RPBE on r2SCAN geometries run on low-cristobalite SiO₂(101) carrying 4.9 Si-H per square nanometre, one impact of a neutral 25 eV Ar atom, θ = 0°, impact point 0.1 Å from the uppermost Si atom, impact parameter 0.68 Å to an H at +1.3 Å and 0.10 Å to an Si at 0 Å relative to the top, Ts = 0 K, at the instant of maximum projectile force (remark: not checked against measurements; one trajectory, not a mean) finished: potential energy U, with U = 0 for the slab at rest and the projectile infinitely far away = 14.20 eV
r2SCAN ΔSCF on r2SCAN+rVV10 geometries run on bare, unpassivated (0001) surface of the α polymorph of Al₂O₃, Cl atom (bonded to Al of the surface) of intact adsorbed SnCl4, at a coverage of 0.73/nm² (remark: not checked against measurements; partly dissociated, with a bond stretched by over 18%; at best metastable, as a reacted form is lower) finished: chemical shift ΔEb of the chlorine 2p3/2 binding energy relative to chlorine bonded to tin in SnCl₄ vapour = -2.47 eV, initial-state term of ΔEB(Cl 2p3/2) relative to Cl attached to Sn in SnCl₄ gas = -1.53 eV, final-state component ΔE_final of the Cl 2p3/2 shift from Cl bonded to Sn in SnCl₄ gas = -0.94 eV
DD-r2SCAN run on zircon-type hafnium silicate, vanadium replacing Hf, lowest formation energy configuration for each q (remark: the supercell may bias an open shell's anisotropy; not checked against measurements) finished: linear strain dependence of the formation energy under in-plane biaxial tension on (001), defect charge -1, Fermi level pinned at the valence band edge = 78 meV/%, strain derivative of the defect formation energy for uniaxial stress along [100] (tensile strain positive), charge state -1, EF at the VBM, minimum over defect orientations = 15 meV/%, max. dE_f/dε over orientations (uniaxial stress ∥ [100], tensile ε > 0, q = -1, EF = E_VBM) = 59 meV/%
HSE06 at r2SCAN's lattice run on wurtzite GaN in P63mc, interstitial F next to interstitial F, charge -2, Cs symmetry, local vibrational mode: the highest of 3 found about its light atoms, shared by the defect's F and F, in a phonon gap (remark: its lab check passed, but had no case like this) finished: harmonic wavenumber for a supercell of 72 lattice sites with single-k-point sampling = 460 cm-1
PBEsol on r2SCAN geometries run on an extra Re atom in amorphous Ti35Al15N50, relaxed from the largest voids, mean over sites (remark: the same calculation in r2SCAN missed its lab check; a learned potential made the glass; single hops understate the barrier to diffusion) finished: single-hop diffusion barrier, easiest hop = 1.91 eV, E_sol at the TS of the minimum-barrier hop (vs. bulk Re) = 3.63 eV
ωB97X-D3(BJ) run on transition state of the gas-phase ligand exchange Ti(N(CH3)2)3Cp + SiH2Cl2 → Ti(N(CH3)2)2CpCl + SiH2ClN(CH3)2, on the S = 0 spin surface finished: r(Si–N) for the bond being formed = 1.89 angstrom, Mayer bond order of the forming Si-N bond = 0.76
DFT (PBEsol) run on Co-site P at the commensurate B20 CoSi(001)/TiN(111) heterointerface, N-terminated on the TiN side, areal solute density 1/1.15 nm⁻², commensurate 6:15 surface cells, θ = 0°, ε(TiN) = 1.5%, -2.4% (remark: not checked against measurements; an idealized interface, with no sites tried inside the TiN; the interface was relaxed in a higher electronic state; the solute relaxes over 1 Å off that site) finished: energy of the solute at its most stable segregation site minus that on a substitutional site in bulk CoSi = -3.26 eV
r2SCAN+rVV10 run on polar orthorhombic (Pca21) Hf0.5Zr0.5O2 with Al on 6.25% of the cation sites and H on 3.12% of the anion sites, stress-free, one quasi-random Hf15Zr15Al2O62H2 cell, uniform polarization reversal with the polar and spacer layers swapping roles (remark: the band's highest image may be no saddle) finished: cell volume per cation at the saddle point = 34.79 Å^3, calculated E_gap (at the transition state) = 4.79 eV
DFT (PBEsol) run on perovskite (BaZrO₃)_8 containing 6 substitutional Hf at Zr positions, one quasi-random cell, stress-free, space group Pmma (remark: not checked against measurements; its symmetry isn't settled) finished: lowest zone-center optical phonon frequency of the 40-atom cell without LO-TO splitting = 22 cm-1, maximum optical phonon frequency at Γ (40-atom cell, LO–TO splitting neglected) = 813 cm-1
PBEsol on r2SCAN geometries run on RuSi in Pm-3m, Be migration by the vacancy mechanism, on Ru's site, paired with a vacancy of Ru (remark: the same calculation in r2SCAN missed its lab check; an upper bound) finished: diffusion activation energy at constant vacancy concentration = 3.24 eV
DFT (r2SCAN) run on ruthenium at the Σ13 (320)[001] symmetric tilt boundary of face-centered cubic Cu, 0.69 nm² per solute atom (remark: not checked against measurements) finished: surface segregation energy from a substitutional site in bulk Cu, solute left at its as-cleaved site (negative if bound) = 0.71 eV
r2SCAN-D4//ωB97X-D3(BJ) run on gas-phase dissociative ionization e⁻ + BMe2(tBu) → BMe2 + tBu⁺ + 2 e⁻ (remark: not checked against measurements) finished: thermochemical threshold at 0 K = 10.31 eV
hybrid DFT (HSE06) run on bixbyite indium oxide, Fᵢ–Zn_{In}, charge -1, spin 1/2, on the In site with 6 O at a mean 2.18 Å, about C1 symmetry, nucleus: Zn with 6 O at 2.01 to 2.28 Å, part of the defect, 2.01 Å from the atom with the most spin (remark: the isotropic part lacks core polarization) finished: smallest-magnitude principal value of the ⁶⁷Zn hyperfine tensor = -15.7 MHz, principal component of A(⁶⁷Zn) with the second-largest absolute value = -17.8 MHz, ⁶⁷Zn HFC tensor eigenvalue of greatest magnitude = -19.2 MHz
harmonic transition-state theory on RPBE//rev-vdW-DF2 run on CH₃C(CH₃)N* dissociation to CH₃C(CH₂)N* and H* on NiSi(010) with mixed Ni/Si termination (indexed with b < a < c) finished: log10 of the forward rate constant in s⁻¹ at 200 °C = 3.0, log10 of the forward rate constant in s⁻¹ at 300 °C = 4.5, log10 of the forward rate constant in s⁻¹ at 400 °C = 5.6, log10 of the reverse rate constant in s⁻¹ at 300 °C, per site at unit coverages = 7.0
r2SCAN+rVV10 run on H/Si(111), reaction GeH3SiH3(g) + H* → SiH3* + GeH4(g) (exchange with a surface group; the molecule's Si atom gives one of its own H atoms to the leaving group, and takes the surface's) at a surface Si atom, 1.15 nm² supercell finished: change in zero-point energy from the adsorbed initial state to the transition state = -0.05 eV, zero-point correction to ETS − E(separated reactants) = -0.04 eV, ZPE correction to E_ads (before reaction) = 0.01 eV, ZPE contribution to ΔE_rxn (separated products relative to separated reactants) = -0.02 eV
DD-PBE0 on HSE06 geometries run on wurtzite aluminum nitride in P6₃mc, point defect Pt_{Al}, charge -1, spin 1, about Cs symmetry, nucleus: Al with 4 N at 1.89 to 1.90 Å, 4.95 Å from the atom with the most spin (remark: the isotropic part lacks core polarization) finished: isotropic ²⁷Al HFCC = 8.13 MHz, axial part b of the aluminum-27 hyperfine interaction (A∥ = A_iso + 2b) = 0.88 MHz
DFT (r2SCAN) run on interstitial H in amorphous Sn-Zn-O with an Sn/Zn atomic ratio of 1/2, average over O sites having 4 Zn–O bonds (remark: a learned potential made the glass; not checked against measurements) finished: relative site energy versus the average O site (q = +1) = -0.18 eV
ωB97X-D3(BJ) run on first-order saddle point on the gas-phase protolysis pathway from Rh(NH₂)₂F₄ + NH₃ to Rh(NH₂)₃F₃ + HF, reaction path with spin multiplicity 2 (remark: spin-contaminated) finished: imaginary frequency magnitude = 750 cm-1, Hirshfeld charge of the first reactant fragment = -0.15 e, net spin population on the first reactant fragment = 1.00
DFT (r2SCAN) run on amorphous Ga-Zn oxide (Ga:Zn = 2:1), O atom (of a hydroxyl; neighbours Ga at 1.94 Å (which has 3 O), Zn at 2.10 Å (4 O), Zn at 2.12 Å (4 O); H at 0.971 Å; 0.97 Å from the defect) at interstitial H (charge -1; as a hydroxyl; nearest metals Ga at 2.4 Å, Zn at 2.5 Å, Ga at 2.7 Å, Zn at 2.8 Å and Ga at 2.9 Å) (remark: not checked against measurements; a learned potential made the glass; metals trap two of the electrons; includes a lasting rearrangement of the glass; without the cell's charged background, about 0.2 eV higher per unit of positive charge; with the core hole its sign may differ) finished: initial-state O 1s core-level binding energy shift relative to the O average in the defect-free film = 0.78 eV, initial-state O 1s core-level shift (CLS) from the same atom's binding energy in the pristine structure = 1.66 eV
transition-state theory on r2SCAN+rVV10 run on amorphous SiO2 with one OH group to six Si (modelled as Si36O75H6), reaction Si-O + HBr → Si-Br + H-O of one molecule with one Si-O bond, at one 1.61 Å bond picked as typical, with the attacked Si bonded to 4 O, and the leaving O to 2 Si at an angle of 170° to the bond (remark: not checked against measurements; the glass is a bond-switching model; may be several orders of magnitude too high; rough, as the saddle's unstable mode wasn't resolved; the attacked bond doesn't fully break; a higher saddle may lie on the way; no tunnelling or back reaction) finished: log10 of the rate constant in s⁻¹ from the pre-reaction complex at 25 °C = -24.2, log₁₀ of the pseudo-first-order rate constant per bond in s⁻¹, in equilibrium with gas at 1 bar and 25 °C = -28.3
DFT (r2SCAN) run on amorphous InGaZnO4 of low density (4.75 g/cm³), In atom (bonded to 5 O; 3.94 Å from the defect) at an O vacancy holding one H (charge -1; as H on metal; the missing O was bonded to 2 In, 1 Ga and 1 Zn; nearest metals In at 1.7 Å, Ga at 2.0 Å, In at 2.4 Å, Zn at 2.7 Å and Zn at 3.4 Å) (remark: not checked against measurements; a learned potential made the glass; it may ionize in a larger cell; metals trap two of the electrons, and in HSE06 such forms are almost never as stable as charge +1; without the cell's charged background, about 0.2 eV higher per unit of positive charge; with the core hole its sign may differ) finished: initial-state In 1s core-level binding energy shift relative to the In average in the defect-free film = -0.34 eV, initial-state In 1s core-level shift (CLS) from the same atom's binding energy in the pristine structure = 0.06 eV
hybrid DFT (HSE06) run on a regular As-As bond with added O near the interface of Al2O3 on As-terminated GaAs(001), 1.0 Å into the GaAs from interface 1, the upper As-terminated (001) face of GaAs against Al2O3 (remark: one site in one model; the defect moves or rebonds away from this site) finished: net spin moment, q = +1 = 1 μB, shortest bond length of the O atom, to Al, charge state +1 = 1.745 angstrom, net atomic charge on the O atom from IAO population analysis, charge state +1 = -0.81 e, maximum Hirshfeld spin moment on a single atom (As), charge state +1 = 0.65 μB
harmonic transition-state theory on optB88-vdW//rev-vdW-DF2 run on AlCl₂I* → AlClI* + Cl* on Al/Cu-terminated η2-CuAl(001) (axes b < c < a) (remark: the same calculation in rev-vdW-DF2 missed its lab check on barriers; the saddle is mainly another motion than the bond's breaking) finished: log10 of the forward rate constant in s⁻¹ at 200 °C = 9.0, log10 of the forward rate constant in s⁻¹ at 300 °C = 9.8, log10 of the forward rate constant in s⁻¹ at 400 °C = 10.3, log10 of the reverse rate constant in s⁻¹ at 300 °C, per site at unit coverages = 9.8, log₁₀ of the surface reaction probability per collision from the gas phase at 300 °C = 0.0
HISS run on monoclinic gallium oxide, point defect P_{O}, O sublattice position coordinated by 4 Ga atoms, mean separation 2.01 Å, total spin magnetization 1 μB (charge state +4), 0 μB (charge state +3) (remark: it has rearranged away from the named sites; one charge is never the lowest (negative U); the same atoms are lower as another defect; an unsure charge correction) finished: mass-weighted structural difference ΔQ = (Σ mi ΔR_i²)^½ between charge states +4 and +3 = 7.03 amu^½ Å, maximum atomic displacement between charge states +4 and +3 = 0.77 angstrom